Computed values

With DFT-PBEsol, we obtain for ZnAlNO (Pca2_1) a Hill shear modulus of 75.67 GPa, a polycrystalline Young's modulus (Hill) of 197.7 GPa, a Hill-averaged Poisson ratio of 0.306, a longitudinal acoustic velocity (polycrystalline average) of 7.663 km/s and a shear sound speed (polycrystalline) of 4.051 km/s.